the reaction (CH3)3CN* → CH3C(CH2)(CH3)N* + H* on Mo/N-terminated β-Mo2N(001) was studied in r2SCAN+rVV10//rev-vdW-DF2 (remark: the same calculation in rev-vdW-DF2 missed its lab check), where its activation barrier from the adsorbed reactant equals 0.85 eV.